{"formula": "ZnMn2SnO6", "sg": "R3", "case": "point defect N_O (3-fold site), 1 of 24 replaced", "xc": "HSE06 hybrid DFT", "theoretical energy gap between occupied and unoccupied states [eV]": 0.443, "net spin magnetization integrated over the cell [μB]": 31, "largest on-site spin moment [μB]": 4.434}